compound	system	functional	remark	thermochemical threshold at 0 K [eV]
e + BiBr3 → Br + BiBr2+ + 2e (dissociative ionization, gas phase)	-	B2GP-PLYP-D3(BJ)//ωB97X-D3(BJ)	not checked against measurements	10.60
gas-phase ion-pair formation e⁻ + BEtCl → BEt⁺ (rearranged) + Cl⁻ + e⁻	-	CCSD(T)//ωB97X-D3(BJ)	not checked against measurements	9.10
gas-phase electron-impact dissociative ionization SiFCl2I + e⁻ → Cl⁺ + SiFClI + 2e⁻	-	PBE0-D3(BJ)//ωB97X-D3(BJ)	not checked against measurements	17.52
gas-phase dipolar dissociation e⁻ + SiCl2(PH3) → SiCl2⁻ + PH3⁺ + e⁻	-	CCSD(T)//ωB97X-D3(BJ)	not checked against measurements	8.91
gas-phase dissociative ionization e⁻ + Mo(CO)5(CNMe) → Mo(CO)4(CNMe) + CO⁺ + 2 e⁻	CNMe: methyl isocyanide	ωB97M-V//ωB97X-D3(BJ)	not checked against measurements	15.78
gas-phase ion-pair formation e⁻ + GeMe3(NHMe) → GeMe2(NHMe)⁺ + CH3⁻ + e⁻	-	PBE0-D3(BJ)//ωB97X-D3(BJ)	not checked against measurements	9.05
gas-phase dissociative ionization e⁻ + TiCl2(NMe2) → TiCl(NMe2)⁺ + Cl + 2 e⁻	-	B2GP-PLYP-D3(BJ)//ωB97X-D3(BJ)	not checked against measurements	11.56
electron-attachment-induced cleavage of vapor-phase InH(NH2) into neutral In(NH2) and the atomic hydrogen anion	-	CCSD(T)//ωB97X-D3(BJ)	not checked against measurements	0.29
the gas-phase ion-pair formation e⁻ + WF2Cl3 → WF2Cl2⁺ + Cl⁻ + e⁻	-	ωB97M-V//ωB97X-D3(BJ)	not checked against measurements	8.00
electron-attachment-induced cleavage of vapor-phase InFCl into neutral InCl and the atomic fluorine anion	-	CCSD(T)//ωB97X-D3(BJ)	not checked against measurements	-0.69
e + RuHF3 → H + RuF3+ + 2e (dissociative ionization, gas phase)	-	CCSD(T)//ωB97X-D3(BJ)	not checked against measurements; a ground state's spin is unsure	13.01
gas-phase dissociative ionization e⁻ + Rh(allyl)(CO)2 → Rh(allyl)(CO) + CO⁺ + 2 e⁻	-	PBE0-D3(BJ)//ωB97X-D3(BJ)	not checked against measurements	16.00
the gas-phase ion-pair formation e⁻ + GeEt2Cl2 → GeEtCl2⁻ + C2H5⁺ + e⁻	-	B2GP-PLYP-D3(BJ)//ωB97X-D3(BJ)	not checked against measurements	8.50
the gas-phase dissociative ionization e⁻ + Te(NH2)2 → Te(NH2) + NH2⁺ + 2 e⁻	-	CCSD(T)//ωB97X-D3(BJ)	not checked against measurements	13.45
gas-phase dissociative electron attachment e⁻ + BMe(OMe)2 → B(OMe)2 + CH3⁻	-	CCSD(T)//ωB97X-D3(BJ)	not checked against measurements	4.45
gas-phase negative ion formation via e⁻ + SiHFBrI → SiHFI⁻ + Br	-	ωB97M-V//ωB97X-D3(BJ)	not checked against measurements	1.50
e + LaFCl2 → Cl + LaFCl+ + 2e (dissociative ionization, gas phase)	-	B2GP-PLYP-D3(BJ)//ωB97X-D3(BJ)	not checked against measurements	11.11
gas-phase dissociative ionization e⁻ + SiMe3(OH) → SiMe3 + OH⁺ + 2 e⁻	-	B2GP-PLYP-D3(BJ)//ωB97X-D3(BJ)	not checked against measurements	18.48
the gas-phase ion-pair formation e⁻ + CuCl(OH) → Cu(OH)⁺ + Cl⁻ + e⁻	-	B2GP-PLYP-D3(BJ)//ωB97X-D3(BJ)	not checked against measurements	8.28
gas-phase dissociative electron attachment e⁻ + Fe(CO)4(OH2) → Fe(CO)3(OH2)⁻ (as loosely held pieces) + CO	-	r²SCAN-D4//ωB97X-D3(BJ)	not checked against measurements; the double hybrid and the other functionals disagree; a ground state's spin is unsure	-0.09
electron-attachment-induced cleavage of vapor-phase TiCl2(NH2)2 into neutral TiCl(NH2)2 and the atomic chlorine anion	-	B2GP-PLYP-D3(BJ)//ωB97X-D3(BJ)	not checked against measurements	0.86
the gas-phase dissociative electron attachment e⁻ + TaOI → TaO⁻ + I	-	B2GP-PLYP-D3(BJ)//ωB97X-D3(BJ)	not checked against measurements; a ground state's spin is unsure; spin-contaminated	2.34
gas-phase dissociative electron attachment e⁻ + AlF3(SMe2) → AlF2(SMe2)⁻ (as loosely held pieces) + F	-	r²SCAN-D4//ωB97X-D3(BJ)	not checked against measurements	5.73
the gas-phase dissociative ionization e⁻ + ZnEt(SMe) → ZnEt + SMe⁺ + 2 e⁻	-	B2GP-PLYP-D3(BJ)//ωB97X-D3(BJ)	not checked against measurements	12.41
the gas-phase dissociative electron attachment e⁻ + GeH2(AsH3) → GeH(AsH3)⁻ (rearranged) + H	-	r²SCAN-D4//ωB97X-D3(BJ)	not checked against measurements	0.22
gas-phase dissociative ionization e⁻ + Nb(vinyl)F4 → Nb(vinyl)F3⁺ (rearranged) + F + 2 e⁻	-	B2GP-PLYP-D3(BJ)//ωB97X-D3(BJ)	not checked against measurements	12.72
gas-phase dissociative electron attachment e⁻ + GeMe3(NEtMe) → GeMe3⁻ + NEtMe	-	r²SCAN-D4//ωB97X-D3(BJ)	not checked against measurements	1.76
AuF(g) + e⁻ → Au(g) + F⁻(g)	-	r²SCAN-D4//ωB97X-D3(BJ)	not checked against measurements	-0.13
e + AsH2(C2H3) → AsH2 + C2H3⁻ (dissociative attachment, gas phase)	-	B2GP-PLYP-D3(BJ)//ωB97X-D3(BJ)	not checked against measurements	2.42
gas-phase ion-pair dissociation e⁻ + MoH6 → MoH5⁺ (rearranged) + H⁻ + e⁻	-	r²SCAN-D4//ωB97X-D3(BJ)	not checked against measurements	9.55
gas-phase ion-pair formation e⁻ + MeCpH → C6H7⁺ (SMILES [CH2]C1=CC=CC1) + H⁻ + e⁻	parent molecule: 1-methylcyclopentadiene	ωB97M-V//ωB97X-D3(BJ)	not checked against measurements	9.61
H⁻ + TaCl⁺ ion-pair channel of gas-phase TaHCl under electron impact	-	CCSD(T)//ωB97X-D3(BJ)	not checked against measurements; a ground state's spin is unsure	9.61